Calculated properties

| Compound | Space group | Theory | N(E_F) [per eV per atom] |
|---|---|---|---|
| Ga4Ru2Y3 | No. 12 | r2SCAN | 0.44 |
| SnIn3Mg12 | No. 123 | r2SCAN | 0.38 |
| Ta15Ba2O32 | No. 148 | r2SCAN | 0.20 |
| CuPd6Y | No. 123 | r2SCAN | 0.89 |
| CuPd3Ca3 | No. 63 | r2SCAN | 0.40 |
| AlGaCa | No. 186 | r2SCAN | 0.11 |
| MgNi2O5 | No. 63 | r2SCAN+U | 0.14 |
| Al8PdRh2 | No. 2 | r2SCAN | 0.31 |
| Zn9Ag2Ca | No. 166 | r2SCAN | 0.21 |
| Ti5Nb2Pd | I4/mmm | r2SCAN | 1.28 |
| In7AuLa2 | No. 99 | r2SCAN | 0.28 |
| RhFe3 | No. 123 | r2SCAN | 0.32 |
| Pa2Rb3H2O5 | No. 139 | r2SCAN | 0.87 |
| Ni4Sr3Si4 | No. 71 | r2SCAN | 0.54 |
| AgRhSr4 | No. 15 | r2SCAN | 0.58 |
| PtIr6Co | No. 12 | r2SCAN | 0.94 |